Computed values

Mg5HfPt6 (Cmmm) was studied in DFT (r2SCAN), where its mean net atomic charge of Mg from Bader analysis equals 1.62 e, its mean net atomic charge of Hf from Bader analysis equals 1.87 e and its mean net atomic charge of Pt from Bader analysis equals -1.66 e.

Sc2HfIr2 (P-3m1) was studied in DFT (r2SCAN), where its real relative permittivity (n² − k²) at 633 nm equals 13 and its dielectric loss factor ε″ at 633 nm wavelength equals 23.